| Crystal | Symmetry | Method | Crystallographic density Dx [g/cm³] | Energy above the convex hull of competing phases [meV/atom] | E_coh [eV atom⁻¹] | DOS at the Fermi level [per eV per atom] |
|---|---|---|---|---|---|---|
| V3C | Cmcm | r2SCAN | 6.38 | 29 | 5.81 | 0.46 |